{"compound": "Langmuir–Hinshelwood step NH3* + Cl* → NH2* + HCl* on the (110) surface of Mo precovered with 5.3 Cl per nm²", "system": "periodic surface cell of 1.12 square nanometres", "method": "rev-vdW-DF2", "d(N–H) at the transition state for the bond being cleaved [Å]": 1.79, "H-Cl bond length in the transition state (forming bond) [Å]": 1.38, "imaginary frequency of the transition state (magnitude, rigid slab) [cm^-1]": 161, "net QTAIM charge on the adsorbate in the transition state [e]": -0.54, "ZPE correction to the forward barrier [eV]": -0.17}
{"compound": "reaction Ti(CH3CH(CH3)O)2(NH2)* → Ti(CH3CH(CH3)OH)(CH3CH(CH3)O)(NH)* on N/Ti-terminated TiN(100)", "method": "rev-vdW-DF2", "d(N–H) at the transition state for the bond being cleaved [Å]": 1.47, "O-H bond length in the transition state (forming bond) [Å]": 1.14, "imaginary frequency of the transition state (magnitude, rigid slab) [cm^-1]": 887, "net QTAIM charge on the adsorbate in the transition state [e]": -0.29, "ZPE correction to the forward barrier [eV]": -0.13}
{"compound": "reaction 2 NH2* → NH3* + NH* on Mo/N-terminated β-Mo2N(001)", "method": "rev-vdW-DF2", "remark": "the barrier may be too low, as DFT didn't follow the whole path", "d(N–H) at the transition state for the bond being cleaved [Å]": 1.39, "N-H bond length in the transition state (forming bond) [Å]": 1.22, "imaginary frequency of the transition state (magnitude, rigid slab) [cm^-1]": 962, "net QTAIM charge on the adsorbate in the transition state [e]": -0.87, "ZPE correction to the forward barrier [eV]": -0.14}
{"compound": "reaction Ta((CH3)3CN)(N(CH3)2)(NH2)* → Ta((CH3)3CN)(N(CH3)2)(NH)* + H* on N-terminated ε-TaN(10-11)", "method": "rev-vdW-DF2", "d(N–H) at the transition state for the bond being cleaved [Å]": 1.44, "imaginary frequency of the transition state (magnitude, rigid slab) [cm^-1]": 1350, "net QTAIM charge on the adsorbate in the transition state [e]": -0.47, "ZPE correction to the forward barrier [eV]": -0.17}